We ran HSE06 on Be2SnPbSb4 (I-4) and found that its electronic density of states near the Fermi level (within about 0.4 eV) is 0.050 states/eV per atom and its mixing energy relative to BeSnSb2 and BePbSb2 in the I-42d structure is 1.069 meV atom⁻¹.